DFT results

r2SCAN meta-GGA predicts that an O atom (bonded to 2 Ga and 1 Zn; 3.62 Å from the defect) at interstitial H (charge -1; as a hydroxyl; nearest metals Zn at 2.6 Å, Zn at 2.6 Å, In at 2.7 Å, Ga at 2.8 Å and Ga at 3.1 Å) in low-density a-InGaZnO4 (ρ = 4.75 g/cm³) (remark: such values missed their lab check; a learned potential made the glass; metals trap two of the electrons, and in HSE06 such forms are almost never as stable as charge +1) has a nuclear quadrupole coupling constant C_Q of ¹⁷O of 4.92 MHz and a quadrupole asymmetry parameter η of 0.60.